DFT results

Formula	Symmetry	System	Theory	Vertical relaxation of surface oxygen (negative towards the centre of the slab) [Å]
Y2FeCrO6	P21/c	(10-1) surface, ending in 2 O over O	r2SCAN+U	-0.19